Crystal & System & Method & Remark & Result \\
\hline
N on O's site with added H near the interface of amorphous SiO2 on amorphous InGaZnO4 & 1.3 Å into the amorphous SiO2 from interface 1 & HISS & one site in one model; not checked against measurements & energy of reaction for passivation, atoms referenced to H2 molecules, Fermi energy at midgap of a-InGaZnO4 (negative = exothermic) -2.83 eV \\
C substituting for O, with H added, near the a-Al2O3/a-InGaZnO4 interface & 0.1 Å into the amorphous InGaZnO4 from interface 2 & HSE06 & one site in one model; includes a wider rearrangement of the stack; an unsure charge correction; its depth differs with its charge; the passivant doesn't stay bonded at the defect; not checked against measurements & energy of reaction for passivation, atoms referenced to H2 molecules, Fermi energy at midgap of a-InGaZnO4 (negative = exothermic) -1.61 eV \\
an O vacancy with added H near the interface of Al2O3 on In-terminated InP(001) & 0.1 Å into the amorphous Al2O3 from interface 1, the upper cation-terminated (001) face of InP against Al2O3 & r²SCAN & one site in one model; includes a wider rearrangement of the stack; the passivant doesn't stay bonded at the defect; a nearby site is lower; a lower state of another sort isn't counted; not checked against measurements & defect passivation energy with a reservoir of H2 molecules and a mid-gap Fermi level in InP (negative for an exothermic reaction) -1.01 eV \\
•N≡Ga3 dangling bond with an added H, near the interface of Si3N4 on polar-face GaN & 1.0 Å into the GaN from interface 2, the N face, (000-1), of GaN against Si3N4 & r²SCAN & one site in one model; the defect moves or rebonds away from this site; a lower structure may be missing; not checked against measurements & defect passivation energy with a reservoir of H2 molecules and a mid-gap Fermi level in GaN (negative for an exothermic reaction) -1.02 eV \\
N substituting for O, with H added, near the a-Al2O3/a-In3GaZn2O8 interface & 6.9 Å into the amorphous In3GaZn2O8 from interface 1 & HSE06 & one site in one model; includes a wider rearrangement of the stack; an unsure charge correction; its depth differs with its charge; not checked against measurements & energy of reaction for passivation, atoms referenced to H2 molecules, Fermi energy at midgap of a-In3GaZn2O8 (negative = exothermic) -2.15 eV \\
Si vacancy containing added H near the interface of Si2N2O with the (001) face of Si & 3.5 Å into the Si from interface 1 & HISS & one site in one model; a broken-symmetry spin state; not checked against measurements & ΔE_rxn for passivation (ref. molecular H2, EF at Si midgap, neg. = exothermic) -1.11 eV \\
S on Si's site with added H near the interface of SiO2 on Si(001) & 4.0 Å into the Si from interface 1 & HSE06 & one site in one model; not checked against measurements & ΔE_rxn for passivation (ref. molecular H2, EF at Si midgap, neg. = exothermic) -0.63 eV \\
As on Ga's site with added H near the interface of Al2O3 on As-terminated In0.5Ga0.5As(001) & 2.3 Å into the In0.5Ga0.5As from interface 1, the upper As-terminated (001) face of In0.5Ga0.5As against Al2O3 & HSE06 & one site in one model; not checked against measurements & defect passivation energy with a reservoir of H2 molecules and a mid-gap Fermi level in In0.5Ga0.5As (negative for an exothermic reaction) -0.19 eV \\